Q: What does LAK on r2SCAN geometries give for an In atom (bonded to 6 O at 2.10 to 2.29 Å) in amorphous InGaZnO4 (cooled at 3 K/ps) (defect-free, quenched sample 8) (remark: such values missed their lab check, which had only other elements; a learned potential made the glass)?
A: The ¹¹⁵In nuclear quadrupole coupling constant (C_Q) is -259 MHz.

Task: estimate the ωB97M(2)//PBE0-D3(BJ) result for the gas-phase reaction AlCl2(OSiMe3) → AlCl2 + OSiMe3 (remark: not checked against measurements).
Answer: bond strength as the dissociation enthalpy at T = 298 K 555.4 kJ mol⁻¹

Task: estimate the DD-RSH-CAM result for a C_Y center in rhombohedral yttrium oxide fluoride (space group No. 166).
Answer: dNN(C–O) at q = +1 1.25 angstrom, C displacement from the ideal lattice site, charge state +1 1.32 angstrom, dNN(C–O) at q = -1 1.29 angstrom, C displacement from the ideal lattice site, charge state -1 1.53 angstrom, dNN(C–O) at q = -3 1.26 angstrom and C displacement from the ideal lattice site, charge state -3 1.97 angstrom

Q: What does PBE0-D3(BJ)//ωB97X-D3(BJ) give for the gas-phase dissociative electron attachment e⁻ + AlH2(nBu) → AlH(nBu)⁻ + H (remark: not checked against measurements)?
A: The thermochemical threshold at 0 K is 2.54 eV.

Q: What does transition-state theory on optB88-vdW//r2SCAN+rVV10 (no better than guessing on published processes) give for the initial uptake of (cyclopentadienyl)tris(dimethylamido)hafnium after the inhibitor benzenethiol (100 Pa; a full layer wherever it stays) on Cu(111) (clean) vs. a-SiO2 (4.1 OH nm⁻²) (partial pressure of the precursor: 10 Pa) (remark: r2SCAN+rVV10 missed its lab check on sticking probabilities; first steps on ideal surfaces, not a film's selectivity; one patch of a glass that a learned potential made; the limits are for a further step that takes 1 s or no time; the slab has a lower form; this approach missed its lab check on selectivity; uptake on Cu(111) is rough)?
A: The log10 uptake-rate ratio, Cu(111) over SiO2, at 150 °C (lower bound) is -36.1, the log10 uptake-rate ratio, Cu(111) over SiO2, at 250 °C (lower bound) is -30.4, the upper limit of log10 of the uptake rate on Cu(111) over that on SiO2 at 150 °C is -12.8 and the upper limit of log10 of the uptake rate on Cu(111) over that on SiO2 at 250 °C is -11.6.

Q: What does HSE06 on r2SCAN geometries give for an O atom (bonded to 3 Ga; 2.88 Å from the defect) at interstitial H (charge -1; as H on metal; nearest metals Zn at 1.7 Å, Zn at 1.7 Å, Ga at 2.8 Å, Ga at 3.0 Å and Ga at 3.4 Å) in a-InGaZnO (In:Ga:Zn = 1:3:2) (remark: such values missed their lab check; a learned potential made the glass; usually not the lowest form at this charge)?
A: The C_Q(¹⁷O) is 6.44 MHz.

Task: estimate the optB88-vdW//PBE0-D3(BJ) result for the gas-phase reaction Al(N(CH3)2)2(iPr-amd) → AlH(N(CH3)2)(iPr-amd) + CH3NCH2 (iPr-amd: N,N'-diisopropylacetamidinate) (remark: not checked against measurements).
Answer: ΔH_rxn at 298 K 157.0 kJ mol⁻¹

Task: estimate the hybrid DFT (HSE06) result for a Ge DB backed by three Ge atoms near the Ge(001)/GeO2 interface (1.5 Å into the Ge from interface 2, total charge +1, reaction: Ge-H + H in a bond of the channel → bare Ge + H2) (remark: one path at one site in one model; an end point may not be fully relaxed; more than one step, with one saddle converged; not checked against measurements).
Answer: transition-state energy relative to the isolated neutral dangling bond, gas-phase H2 and a hole at the Ge valence-band maximum 1.04 eV

Task: estimate the ωB97M-V//ωB97X-D3(BJ) result for the gas-phase dissociative electron attachment e⁻ + GeHMe2 → GeHMe⁻ + CH3 (remark: not checked against measurements).
Answer: thermochemical threshold at 0 K 1.37 eV

Q: What does rev-vdW-DF2//r2SCAN+rVV10 give for the reaction C2F3O* → CF3* + CO* at a full inhibitor layer of CF3COOH (bound by CF3COOH → C2OF3* + O* + ½ H2; 3.9 per nm²) on bare Mo(110) (1.54 nm² cell) (remark: r2SCAN+rVV10 missed its lab check on layers' densities and losses)?
A: The reaction barrier is 1.80 eV.

Q: What does rev-vdW-DF2 give for the reaction Co(acac)2* + H* → Co(acac)* + Hacac* on Si-terminated CoSi2(111) (Hacac: acetylacetone (enol), acac: acetylacetonate) (remark: this method puts whole depositions too far uphill)?
A: The ΔE_rxn (species adsorbed separately) is -0.48 eV.

Q: What does harmonic transition-state theory on RPBE//rev-vdW-DF2 give for W(CO)3* → W(CO)2* + CO* on Si-terminated tetragonal WSi2(112)?
A: The log10(kf/s⁻¹) at 200 °C is 3.6, the log10(kf/s⁻¹) at 300 °C is 5.2, the log10(kf/s⁻¹) at 400 °C is 6.3 and the log10 of the reverse rate coefficient in s⁻¹ per surface site at 300 °C, for unit coverages of the reacting species is 9.1.